Calculations on CsBrF (I4/mmm, tetragonal) with DFT-PBEsol yield an atomic volume of 30.0 Å³/atom.